When AgSb2 in P-3m1, no. 164 is calculated with r2SCAN+rVV10, the ρλ product along the least favorable axis is 12.8 ×10⁻¹⁶ Ω m².